First-principles data

The reaction Hf* + 4 F* + 3 C2H6(g) → Hf vacancy + HfF(C2H5)3(g) + 3 HF(g) at a top Hf atom (originally bonded to already come out onto the surface, 6.3 Å from its site, and has 6 F) on fluorinated monoclinic HfO2(-111), with 18.3 F per nm² (in a rebuilt form of the surface, 1.31 nm² cell) was studied in r2SCAN+rVV10 (remark: this method missed its lab check on which materials etch; the surface has many rebuilt forms, and lower ones may exist; the surface is metastable, as it has a lower form), where its energy change of the overall reaction per etched atom equals 10.32 eV. The etch reaction MgCl2(s) + CH3OH(g) → MgCl(OCH3)(g) + HCl(g) of bulk solid MgCl2 (space group R-3m) was studied in rev-vdW-DF2//r2SCAN+rVV10 (remark: only r2SCAN+rVV10 has a lab check's verdict), where its energy change of the overall reaction per etched atom equals 3.20 eV. The etch reaction ZrF4(s) + 2 Hacac(g) → ZrF2(acac)2(g) + 2 HF(g) of bulk solid ZrF4 (space group C2/c) was studied in RPBE//r2SCAN+rVV10 (remark: only r2SCAN+rVV10 has a lab check's verdict), where its energy change of the overall reaction per etched atom equals 0.68 eV. The reaction Al* + 3 F* + H(Me2amd)(g) → Al vacancy + AlF2(Me2amd)(g) + HF(g) (Me2amd = N,N'-dimethylacetamidinate) at a top Al atom (originally bonded to 3 O and 3 F) on fluorinated α-Al2O3(0001), with 15.3 F per nm² (1.37 nm² cell) was studied in RPBE//r2SCAN+rVV10 (remark: r2SCAN+rVV10 missed its lab check on which materials etch), where its energy change of the overall reaction per etched atom equals 2.19 eV. Within rev-vdW-DF2//r2SCAN+rVV10, the etch reaction 1/2 In2O3(s) + 3 CF3COOH(g) → In(CF3COO)3(g) + 1.5 H2O(g) of bulk In2O3 (space group Ia-3) (remark: only r2SCAN+rVV10 has a lab check's verdict) is found to have an energy change of the overall reaction per etched atom of 0.27 eV. Within RPBE//r2SCAN+rVV10, the reaction Hf* + 4 F* + 3 C2H6(g) → Hf vacancy + HfF(C2H5)3(g) + 3 HF(g) at a top Hf atom (originally bonded to 6 F) on amorphous HfF4 (1.39 nm² cell) (remark: r2SCAN+rVV10 missed its lab check on which materials etch; one site of one small amorphous model) is found to have an energy change of the overall reaction per etched atom of 8.19 eV. Within HSE06-D3(BJ)//r2SCAN+rVV10, the reaction Hf* + 4 F* + 3 SiCl4(g) → Hf vacancy + HfFCl3(g) + 3 SiFCl3(g) at a top Hf atom (originally bonded to 6 F) on amorphous HfOF2 (1.39 nm² cell) (remark: r2SCAN+rVV10 missed its lab check on which materials etch; one site of one small amorphous model) is found to have an energy change of the overall reaction per etched atom of 1.61 eV. Within RPBE//r2SCAN+rVV10, the reaction La* + 3 CH3OH(g) → La vacancy holding 3 H + La(OCH3)3(g) at a top La atom (originally bonded to 6 O) on bare (0001) surface of hexagonal La2O3 (1.20 nm² surface cell) (remark: r2SCAN+rVV10 missed its lab check on which materials etch) is found to have an energy change of the overall reaction per etched atom of 0.03 eV. The etch reaction Rh(s) + 2 HCOOH(g) → Rh(HCOO)2(g) + H2(g) of solid Rh (space group Fm-3m) was studied in rev-vdW-DF2//r2SCAN+rVV10 (remark: only r2SCAN+rVV10 has a lab check's verdict), where its energy change of the overall reaction per etched atom equals 3.20 eV. The reaction Zn* + 2 F* + HNMe2(g) → Zn vacancy + ZnF(NMe2)(g) + HF(g) at a top Zn atom (originally bonded to 5 F) on ZnF2(110) surface (1.65 nm² surface cell) was studied in HSE06-D3(BJ)//r2SCAN+rVV10 (remark: r2SCAN+rVV10 missed its lab check on which materials etch), where its energy change of the overall reaction per etched atom equals 4.14 eV. Within HSE06-D3(BJ)//r2SCAN+rVV10, the etch reaction MgF2(s) + CO(g) → MgF2(CO)(g) of bulk solid MgF2 (space group P42/mnm) (remark: only r2SCAN+rVV10 has a lab check's verdict) is found to have an energy change of the overall reaction per etched atom of 3.78 eV. Within rev-vdW-DF2//r2SCAN+rVV10, the reaction Hf* + 4 F* + 4 Ga(NMe2)3(g) → Hf vacancy + Hf(NMe2)4(g) + 4 GaF(NMe2)2(g) at a top Hf atom (originally bonded to 5 F and 1 O) on amorphous HfO2 with 6.7 F per nm² (1.19 nm² cell) (remark: r2SCAN+rVV10 missed its lab check on which materials etch; one patch of a glass that a learned potential made; the surface is metastable, as it has a lower form) is found to have an energy change of the overall reaction per etched atom of 5.20 eV. Within ωB97M-V//r2SCAN+rVV10, the reaction Ti* + 4 F* + 3 Sn(acac)2(g) → Ti vacancy + TiF(acac)3(g) + 3 SnF(acac)(g) at a top Ti atom (originally bonded to 4 O and 2 F) on fluorinated anatase TiO2(101) carrying 10.3 F/nm² (1.16 nm² surface cell) (remark: r2SCAN+rVV10 missed its lab check on which materials etch) is found to have an energy change of the overall reaction per etched atom of 3.82 eV. The reaction Ga* + 3 F* + CH3OH(g) → Ga vacancy + GaF2(OCH3)(g) + HF(g) at a top Ga atom (originally bonded to 3 F and 2 O) on fluorinated beta-Ga2O3(010), 11.6 F/nm² (1.37 nm² surface cell) was studied in ωB97M-V//r2SCAN+rVV10 (remark: r2SCAN+rVV10 missed its lab check on which materials etch; the surface is metastable, as it has a lower form), where its energy change of the overall reaction per etched atom equals 5.11 eV. The etch reaction InF3(s) + 3 HCl(g) → InCl3(g) + 3 HF(g) of bulk solid InF3 (space group R-3c) was studied in HSE06-D3(BJ)//r2SCAN+rVV10 (remark: only r2SCAN+rVV10 has a lab check's verdict), where its energy change of the overall reaction per etched atom equals 1.23 eV. Within r2SCAN+rVV10, the etch reaction CuCl2(s) + Hacac(g) → CuCl(acac)(g) + HCl(g) of bulk CuCl2 (space group C2/m) is found to have an energy change of the overall reaction per etched atom of 1.53 eV. Within r2SCAN+rVV10, the reaction Pb* + 2 F* + Al(CH3)3(g) → Pb vacancy + PbF(CH3)(g) + AlF(CH3)2(g) at a top Pb atom (originally bonded to 7 F) on β-PbF2 (111) facet (1.35 nm² surface cell) (remark: this method missed its lab check on which materials etch; the vacancy's form may be peculiar to r2SCAN+rVV10) is found to have an energy change of the overall reaction per etched atom of 2.28 eV. Within RPBE//r2SCAN+rVV10, the reaction Cu* + 2 Hhfac(g) → Cu vacancy holding 2 H + Cu(hfac)2(g) at a top Cu atom (originally bonded to 3 O) on pristine CuO(111) surface (1.39 nm² surface cell) (remark: r2SCAN+rVV10 missed its lab check on which materials etch; another spin state is close in energy; its electronic state is in doubt; r2SCAN+rVV10 distorts this crystal's cell) is found to have an energy change of the overall reaction per etched atom of -0.68 eV. The reaction Al* + 3 F* + 2 PMe3(g) → Al vacancy + AlF3(PMe3)2(g) at a top Al atom (originally bonded to 5 F) on 5-fold site of α-AlF3(01-12) (1.92 nm² surface cell) was studied in r2SCAN+rVV10 (remark: not checked against measurements), where its energy change of the overall reaction per etched atom equals 3.36 eV. Within RPBE//r2SCAN+rVV10, the reaction La* + 3 F* + PMe3(g) → La vacancy + LaF3(PMe3)(g) at a top La atom (originally bonded to 9 F) on LaF3(0001) surface (1.33 nm² surface cell) (remark: not checked against measurements) is found to have an energy change of the overall reaction per etched atom of 2.42 eV. Within ωB97M-V//r2SCAN+rVV10, the reaction Ni* + 2 Cl* + dmpe(g) → Ni vacancy + NiCl2(dmpe)(g) (dmpe = 1,2-bis(dimethylphosphino)ethane) at a top Ni atom (originally bonded to 5 Cl) on NiCl2(10-14) (1.44 nm² cell) (remark: not checked against measurements; another spin state is close in energy) is found to have an energy change of the overall reaction per etched atom of 0.98 eV. Within r2SCAN+rVV10, the etch reaction YF3(s) + 3 HNMe2(g) → Y(NMe2)3(g) + 3 HF(g) of bulk solid YF3 (space group Pnma) is found to have an energy change of the overall reaction per etched atom of 9.18 eV. The reaction Ga* + 3 F* + 3 HI(g) → Ga vacancy + GaI3(g) + 3 HF(g) at a top Ga atom (originally bonded to 5 F) on GaF3(01-12) at its fivefold site (2.01 nm² cell) was studied in RPBE//r2SCAN+rVV10 (remark: r2SCAN+rVV10 missed its lab check on which materials etch), where its energy change of the overall reaction per etched atom equals 0.60 eV. The etch reaction Mo(s) + 4 CO(g) → Mo(CO)4(g) of solid Mo (space group Im-3m) was studied in rev-vdW-DF2//r2SCAN+rVV10 (remark: only r2SCAN+rVV10 has a lab check's verdict), where its energy change of the overall reaction per etched atom equals -1.51 eV. Within r2SCAN+rVV10, the etch reaction Co(s) + 2 CO(g) → Co(CO)2(g) of bulk Co (space group P63/mmc) is found to have an energy change of the overall reaction per etched atom of 1.07 eV. Within rev-vdW-DF2//r2SCAN+rVV10, the reaction Zr* + 4 F* + Zn(C2H5)2(g) → Zr vacancy + ZrF3(C2H5)(g) + ZnF(C2H5)(g) at a top Zr atom (originally bonded to 6 F) on β-ZrF4(-111) (1.80 nm² cell) (remark: r2SCAN+rVV10 missed its lab check on which materials etch) is found to have an energy change of the overall reaction per etched atom of 3.14 eV. Within RPBE//r2SCAN+rVV10, the reaction Co* + 2 Cl* + H2(g) → Co vacancy + CoHCl(g) + HCl(g) at a top Co atom (originally bonded to 5 Cl) on CoCl2(10-14) surface (1.49 nm² surface cell) (remark: r2SCAN+rVV10 missed its lab check on which materials etch; a structure isn't fully relaxed) is found to have an energy change of the overall reaction per etched atom of 2.47 eV. The reaction Sn* + 4 F* + HNMe2(g) → Sn vacancy + SnF3(NMe2)(g) + HF(g) at a top Sn atom (originally bonded to 6 F) on SnF4(001) surface (1.65 nm² surface cell) was studied in RPBE//r2SCAN+rVV10 (remark: r2SCAN+rVV10 missed its lab check on which materials etch), where its energy change of the overall reaction per etched atom equals 1.86 eV. Within HSE06-D3(BJ)//r2SCAN+rVV10, the reaction Li* + F* + 2 PMe3(g) → Li vacancy + LiF(PMe3)2(g) at a top Li atom (originally bonded to 5 F) on LiF(100) surface (1.18 nm² surface cell) (remark: not checked against measurements) is found to have an energy change of the overall reaction per etched atom of 2.79 eV. The reaction Zn* + 2 F* + CH3OH(g) → Zn vacancy + ZnF(OCH3)(g) + HF(g) at a top Zn atom (originally bonded to 4 F and 1 O) on fluorinated wurtzite ZnO(10-10) with 11.9 F/nm² (1.34 nm² surface cell) was studied in r2SCAN+rVV10 (remark: this method missed its lab check on which materials etch; the surface is metastable, as it has a lower form), where its energy change of the overall reaction per etched atom equals 3.12 eV. The etch reaction CaF2(s) + NH3(g) → CaF2(NH3)(g) of bulk solid CaF2 (space group Fm-3m) was studied in rev-vdW-DF2//r2SCAN+rVV10 (remark: only r2SCAN+rVV10 has a lab check's verdict), where its energy change of the overall reaction per etched atom equals 3.23 eV. The reaction Al* + 3 F* + 2 pyridine(g) → Al vacancy + AlF3(py)2(g) (py = pyridine) at a top Al atom (originally bonded to 4 F and 2 O) on amorphous AlOF (rebuilt surface, 1.39 nm² simulation cell) was studied in RPBE//r2SCAN+rVV10 (remark: not checked against measurements; one site of one small amorphous model), where its energy change of the overall reaction per etched atom equals 1.11 eV.